[harmonic transition-state theory on optB88-vdW//rev-vdW-DF2] the reaction BN(CH3)2* → N(CH3)2* + B* on Mo(111) (remark: the same calculation in rev-vdW-DF2 missed its lab check on barriers; a lower minimum than the products' lies just after the saddle): base-10 logarithm of the per-site reverse rate constant in s⁻¹ at 300 °C and unit coverages = 4.9
[harmonic transition-state theory on RPBE//rev-vdW-DF2] reaction Ru(cyclo[C(C(CH3)2)CHCHC(CH3)CHCH])(chd)* → Ru(chd)* + cyclo[C(C(CH3)2)CHCHC(CH3)CHCH]* on Ru(0001), chd: 1,3-cyclohexadiene (remark: the path may not begin at the reactant's pose; no saddle was found on the path): base-10 logarithm of the per-site reverse rate constant in s⁻¹ at 300 °C and unit coverages = 1.2